First-principles data

Calculations on La2Au4ZnCd3 (C222) with WC (remark: doubtful: it includes the strain energy of another functional's geometry) yield a mixing enthalpy with respect to I4/mmm LaAu2Zn2 and I4/mmm LaAu2Cd2 of 5.530 meV atom⁻¹.